{"formula": "Li3PSe3Te", "sg": "#8", "case": "(100) biaxial strain, ε∥ = +1.5%, ε⊥ = 0", "xc": "DFT (PBEsol)", "lowest Γ-point phonon frequency excluding acoustic modes (imaginary reported as negative) [cm^-1]": 37.23, "average high-frequency dielectric constant": 6.095, "long-wavelength refractive index n∞ averaged over polarisation directions": 2.469}
{"formula": "CaIn4La", "sg": "#44", "xc": "hybrid DFT (HSE06)", "lowest Γ-point phonon frequency excluding acoustic modes (imaginary reported as negative) [cm^-1]": 32.51}
{"formula": "GaMo6Pt", "sg": "#200", "xc": "PET-OMat-S (machine-learned potential)", "lowest Γ-point phonon frequency excluding acoustic modes (imaginary reported as negative) [cm^-1]": 98.79}
{"formula": "GeIKO6", "sg": "#149", "case": "-1.2% strain applied along the [1-100] axis", "xc": "DFT (PBEsol)", "lowest Γ-point phonon frequency excluding acoustic modes (imaginary reported as negative) [cm^-1]": 102.5, "average high-frequency dielectric constant": 3.128, "long-wavelength refractive index n∞ averaged over polarisation directions": 1.769}
{"formula": "Sc2GaAlN4", "sg": "P4/mmm", "xc": "PET-OMat-S+D3(BJ) (machine-learned potential)", "lowest Γ-point phonon frequency excluding acoustic modes (imaginary reported as negative) [cm^-1]": 116.2}
{"formula": "Cu3NiP4Ru4", "sg": "#215", "case": "keeping the Ru4NiPd3P4 lattice", "xc": "DFT (r2SCAN)", "lowest Γ-point phonon frequency excluding acoustic modes (imaginary reported as negative) [cm^-1]": 89.26}
{"formula": "Al5P3Bi2", "sg": "R3m", "xc": "PET-OMat-S (machine-learned potential)", "lowest Γ-point phonon frequency excluding acoustic modes (imaginary reported as negative) [cm^-1]": 29.83}
{"formula": "Au2CuSn", "sg": "#160", "case": "-1.5% isotropic strain within the (10-10) plane", "xc": "DFT (PBEsol)", "lowest Γ-point phonon frequency excluding acoustic modes (imaginary reported as negative) [cm^-1]": 72.87}